Calculated properties

crystal; symmetry; functional; result
(NH4)2AlB5O10·4H2O; C2221; DFT (r2SCAN); "H–O nearest-neighbor distance 0.97 Å; N–H nearest-neighbor distance 1.03 Å; B–O nearest-neighbor distance 1.34 Å; Al–O nearest-neighbor distance 1.75 Å"
MgRhPdCu; F-43m; DFT (r2SCAN); "Mg–Pd nearest-neighbor distance 2.62 Å; Mg–Rh nearest-neighbor distance 2.62 Å; Rh–Cu nearest-neighbor distance 2.62 Å"
monoclinic strontium cobalt chloride (SrCo2Cl6); C2/c; r²SCAN+U+rVV10; "Co–Cl nearest-neighbor distance 2.23 Å; Sr–Cl nearest-neighbor distance 2.88 Å"
trigonal CoSO4 (cobalt(II) sulfate); P3_121; r²SCAN+U; "S–O nearest-neighbor distance 1.48 Å; Co–O nearest-neighbor distance 1.96 Å"